DFT results

compound & system & functional & remark & result \\
\hline
W on Si's site near the interface of SiO2 on Si(001) (model 3) & z = 1.4 Å into a-SiO2 (z = 0 at interface 2), bonding neighbors: 4 O & HISS & one site in one model; includes a wider rearrangement of the stack; the same calculation in HSE06 missed its lab check & effective U for charge state 0 1.90 eV \\
Al2O3/Al0.25Ga0.75N(0001) interface with a nearby aluminum vacancy & Al0.25Ga0.75N (0001) Ga-face against Al2O3, interface 1, 6.0 Å into Al0.25Ga0.75N, site bonded to 4 N & r²SCAN & one site in one model; a broken-symmetry spin state; the same calculation in HSE06 missed its lab check & effective U for charge state 0 0.89 eV \\
Sn on Si's site near the interface of SiO2 on the polar faces of 4H-SiC & 1.2 Å into the amorphous SiO2 from interface 2, the C face, (000-1), of 4H-SiC against SiO2, at a site bonded to 1 C + 3 O & HISS & one site in one model; includes a wider rearrangement of the stack; its depth differs with its charge; the same calculation in HSE06 missed its lab check & effective U for charge state -1 0.48 eV \\
interstitial H near the a-HfO2/a-In2O3 interface & amorphous In2O3 layer, 0.6 Å away from interface 1, bonded to 1 oxygen when the charge is +1, and to 2 hafnium and 1 indium when it is -1 & HSE & one site in one model; its depth differs with its charge; this method missed its lab check & effective U for charge state 0 -4.42 eV \\